rev-vdW-DF2 gives CHCHCHCHCH/Rh(111) a shortest adsorbate-to-substrate C–Rh bond distance of 2.01 Å and a longest C-C bond length in the adsorbate of 1.46 Å.